Computed values

- calcium scandium tantalum oxide (Ca₂ScTaO₆) [#123]: MACE-MPA-0 (machine-learned potential) (remark: without LO-TO splitting) highest phonon wavenumber at q = 0 (without LO–TO splitting) 855 cm⁻¹
- Ba2Bi2O2Te3 [C2/m], on the lattice of Ba2Bi2O2Se3: r2SCAN (remark: without LO-TO splitting) highest phonon wavenumber at q = 0 (without LO–TO splitting) 511 cm⁻¹
- InGa2BSb4 [Pm], +3% biaxial strain in the (001) plane, other dimensions held: PBEsol (remark: without LO-TO splitting) highest phonon wavenumber at q = 0 (without LO–TO splitting) 464 cm⁻¹
- francium molybdenum copper iodide (Fr₂MoCuI₆) [#225], 1 GPa: PBEsol (remark: not the ground state; without LO-TO splitting) highest phonon wavenumber at q = 0 (without LO–TO splitting) 176 cm⁻¹